- Pt12Ta3V (Fmm2, no. 42): PBEsol electronic DOS in a window of about ±0.4 eV centered on the Fermi energy 0.639 states/eV per atom, mixing energy relative to VPt3 and TaPt3 in the Pmmn structure 3.927 meV/atom
- AlB2-type magnesium diboride: HSE06 electronic DOS in a window of about ±0.4 eV centered on the Fermi energy 0.178 states/eV per atom
- Mg3La2Co2 (C2/m), (100) surface, 9.9 Å film: r2SCAN electronic DOS in a window of about ±0.2 eV centered on the Fermi energy 0.779 states/eV per atom, spin polarization near EF -4.65 %, largest atomic spin magnetic moment 1.360 Bohr magnetons
- BaMnGa2Ge (P2/m), Cd substituting for Ga, 1 in 12: PET-OMat-S (machine-learned potential) substitution energy E_sub 0.45 eV
- As4CdGaInSi (I-4, no. 82): PBEsol Hill shear modulus 33.09 GPa, Young's modulus E in the Hill approximation 84.75 GPa, maximum zone-centre vibrational frequency of the computational cell 374.0 cm⁻¹, mixing energy relative to CdIn2SiAs4 and CdGa2SiAs4 in the I-42m structure -1.658 meV/atom, Poisson's ratio (Hill) 0.281, isotropic aggregate VP 4.530 km/s
- strontium trisulfide, thin (100)-oriented layer, about 13 Å thick, with O for the outermost S: BEEF-vdW (remark: doubtful: the cells may differ in a second way, such as a distortion that only some of them made, so their differences needn't come from the stated change) CBM depth below vacuum 3.37 eV
- Mo2Se3Te (Pm, no. 6), two-dimensional structure, 2 layers: r2SCAN+rVV10 electronic DOS in a window of about ±0.2 eV centered on the Fermi energy 0.146 states/eV per atom
- LaNbOP (P4/nmm, no. 129), point defect N_O, 1 in 8: PBEsol+DMFT maximum dynamically screened moment of a d shell in the paramagnetic state 0.180 Bohr magnetons, largest instantaneous d-shell magnetic moment 1.721 Bohr magnetons
- Ga2Hf5Ru4Sc (I4/mmm, no. 139): r2SCAN formation energy -0.69 eV/atom
- α-divanadium pentoxide, point defect As_O (1-fold site), 1 in 20: HSE06 (remark: doubtful: it includes the strain energy of another functional's geometry) substitution energy E_sub 0.71 eV
- CoRuSi2Ti2(100) surface (Pmn21, no. 31), 7.6 Å film: r2SCAN work function 4.43 eV
- BaCuZn2 (R-3m, no. 166): PET-OMAD-S (machine-learned potential) single-crystal elastic constant C44 8.32 GPa, Poisson's ratio (Hill) 0.327
- Rb2CdFCl3 (Immm): LDA mh* (harmonic average over directions) 1.122 mₑ
- TiSiC2 (R3m), Hf substituting for Ti (site 2 of 2), 1 in 8: PBEsol substitution energy E_sub 0.17 eV
- smirnite (Bi2O5Te), point defect P_Bi (3-fold site), 1 in 8: LDA (remark: doubtful: it includes the strain energy of another functional's geometry) substitution energy E_sub -0.94 eV
- CdIn2S2Se2 (C2, no. 5), point defect Cl_S, 1 in 10: PBEsol calculated largest Eg near the Fermi energy 1.043 eV, calculated energy of the lowest unoccupied state relative to the highest occupied state 0.000 eV [observed: undoped CdIn2S2Se2 (phase not stated): band gap = 1.95 eV (298 K)]
- Fe7GaN2 (Fm-3m, no. 225), neutral point defect V_Fe (12-fold site), 40-atom cell: r2SCAN (remark: doubtful) M_tot per cell 67.31 Bohr magnetons
- C5Hf2Nb2V (R-3m, no. 166), neutral point defect v_V, 40-atom cell, from the pure elements: HSE06 (remark: doubtful: it includes the strain energy of another functional's geometry) formation energy E_f 5.24 eV
- Mg5PdZn2 (Fmmm, no. 69), neutral point defect V_Pd, 32-atom cell, from the pure elements: PBEsol formation energy E_f 1.98 eV
- UAg2Tl2Se4 (C2/m), (010) surface, 4.2 Å film: HSE06 (remark: doubtful: it includes the strain energy of another functional's geometry) E_surf 0.33 J m-2
- NbPt3Rh, thin (001)-oriented layer, about 8 Å thick ({110} on the underlying tetragonal axes): PBEsol electronic DOS in a window of about ±0.2 eV centered on the Fermi energy 0.816 states/eV per atom
- AlAsGaSb(110) surface (Pmc21, no. 26), 14.4 Å film: PBEsol IP 4.86 eV
- Nb4O12Sr3 (Im-3, no. 204), neutral point defect V_Nb, 38-atom cell: PBEsol electronic DOS in a window of about ±0.4 eV centered on the Fermi energy 0.244 states/eV per atom
- InLaMgZn(110) surface (F-43m, no. 216), 12.8 Å film: r2SCAN work function 3.74 eV